DFT results

- CdInNO in Pmc21, orthorhombic, on the lattice of ZnInNO: PBEsol+U+D4 (remark: without LO-TO splitting) top optical phonon 680 cm⁻¹
- SeTe2 in P1, triclinic, -1% biaxial strain in the (001) plane: r2SCAN+D3(BJ) energy relative to the unstrained cell 1.411 meV/atom, mean in-plane stress, positive in tension -0.745 GPa
- Ta2BeCo3 in R-3m, rhombohedral, on the lattice of Ta2BeNb3: DFT-HSE06 density of states within about 0.2 eV of the Fermi level 0.434 states/eV per atom, spin polarisation near the Fermi level -32.91 %, largest spin moment on one atom 2.270 μB
- BiSbTe2Br2 in Pm, monoclinic: AFQMC cohesive energy 2.606 eV/atom
- ZrCu2Ni2Ga in Imm2, orthorhombic: vdW-DF density of states within about 0.2 eV of the Fermi level 0.721 states/eV per atom
- Fr2ScInI6 in Fm-3m, cubic: r2SCAN+D3(BJ)-ATM volume 46.5 Å³ per atom
- RuIr2Si2 in P-3m1, trigonal: OFR2 density of states within about 0.2 eV of the Fermi level 0.542 states/eV per atom
- lanthanum indate (LaInO3) in P63/mmc, hexagonal: DD-PBE0 calculated band gap 4.26 eV
- ordered Ge0.25Si0.75 in Pmma, orthorhombic: PBEsol on HSE06 bands + SOC (remark: doubtful) electron mobility at 300 K (mean over directions) 962.7 cm²/(V s), electron mobility at 300 K (along the stress) 1482 cm²/(V s), electron mobility at 300 K (across the stress, on average) 703.0 cm²/(V s), hole mobility at 300 K (mean over directions) 1437 cm²/(V s), hole mobility at 300 K (along the stress) 2449 cm²/(V s), hole mobility at 300 K (across the stress, on average) 931.1 cm²/(V s)
- GeTiO3 in P21/m, monoclinic: r2SCAN+rVV10 (remark: doubtful) hole mass (harmonic mean over directions) 1.449 m_e
- L12 AuNi3, on the lattice of AuCu3: MACE-MPA-0 (machine-learned potential) (remark: without LO-TO splitting) top optical phonon 186 cm⁻¹
- SnB2TiO6 in R-3, rhombohedral, +1.6% biaxial strain in the (11-20) plane: HLE17 calculated band gap 2.04 eV
- Ag3VTe4 in P-43m, cubic: HISS bulk modulus 18 GPa
- ordered GaSbS1.5Te1.5 in R-3m, rhombohedral: TM density of states within about 0.2 eV of the Fermi level 0.216 states/eV per atom
- BaSr2Ca2O5 in C2/m: WC calculated band gap 2.91 eV
- NbPt2 in Immm, orthorhombic: SCAN density of states within about 0.2 eV of the Fermi level 0.484 states/eV per atom, mean Fermi velocity 6.711 10⁵ m/s
- ordered Ge1.5Si1.5C in Pmm2, orthorhombic, at 1.5 GPa: SevenNet-0 (machine-learned potential) (remark: doubtful: it relaxed to a cell whose proportions differ from the given one's by over 8%) lowest optical phonon at the zone centre (negative if imaginary) 86.39 cm⁻¹
- 2H-silicon carbide, +2.4% uniaxial strain along [1-100]: DFT-r2SCAN mean transverse strain -0.287 %
- silicon tetrachloride (SiCl4) in I-43m, cubic: PBEsol+D3(BJ) volume 30.6 Å³ per atom
- ZnO in P63mc: DFT-r2SCAN (remark: doubtful) mean electronic relative permittivity 4.486, long-wavelength refractive index (mean over directions) 2.118 [experiment: ZnO (wurtzite, P63mc): electronic permittivity = 3.7 (298 K); ZnO (zincite, P63mc): refractive index = 2.004 (at 589 nm)]
- SrGaAlTe4 in P4/nbm, tetragonal: DFT-r2SCAN density 4.888 g/cm³, mean distance to the nearest neighbour 2.760 Å, lattice constant a 8.368 Å, lattice constant c 6.741 Å, mean distance from the Te site to its 2 nearest neighbours 2.640 Å
- LaYPdZn in F-43m: DFT-HSE06 calculated band gap 0.00 eV
- Ga4Al3P4As3 in R3m, rhombohedral: TASK hole mass (harmonic mean over directions) 0.301 m_e
- CaZn5P4 in P-3m1: DFT-PBEsol energy of formation -0.38 eV per atom
- SrGeP2 in I-42d, tetragonal: GLLB-SC hole mass (harmonic mean over directions) 0.393 m_e
- Ag2CdZrS4 in I-42m, -0.5% biaxial strain in the (100) plane: DFT-r2SCAN energy relative to the unstrained cell 0.136 meV/atom, mean in-plane stress, positive in tension -0.177 GPa
- LuCuGa in P63/mmc, hexagonal: DFT-PBEsol calculated band gap 0.00 eV
- CaF2 in Fm-3m: HISS calculated band gap 10.60 eV [experiment: band gap = 11.8 eV (indirect)]
- SrSnN in P4/nmm, tetragonal: DFT-PBEsol lowest optical phonon at the zone centre (negative if imaginary) 76.71 cm⁻¹, resistivity from phonons at 300 K (in the basal plane) 11.12 μΩ cm, resistivity from phonons at 300 K (along c) 125.5 μΩ cm, electron-phonon coupling constant λ 0.401, electrons' mean free path at 300 K 13.76 nm
- InBiCl6 in P312, trigonal: PET-MAD-S 1.6+D3(BJ) (machine-learned potential) (remark: without LO-TO splitting) top optical phonon 265 cm⁻¹
- ordered W0.75Mo0.25 in Cmmm, orthorhombic, on the lattice of W3Cr: DFT-HSE06 (remark: without LO-TO splitting) top optical phonon 289 cm⁻¹
- NiZn4Cu2 in I4/mmm, tetragonal: DFT-HSE06 volume 14.0 Å³ per atom